Calculated properties

optB88-vdW//rev-vdW-DF2 gives SiBr$_{4}$ surface species on a Mo$_{5}$Si$_{3}$(110) slab with silicon termination (remark: the same calculation in rev-vdW-DF2 missed its lab check on binding energies) a ΔG of adsorption at 200 °C and a pressure of 10 Pa, harmonic adsorbate model of 0.65 eV, a ΔG of adsorption at 300 °C and a pressure of 10 Pa, harmonic adsorbate model of 0.90 eV and a ΔG of adsorption at 400 °C and a pressure of 10 Pa, harmonic adsorbate model of 1.14 eV.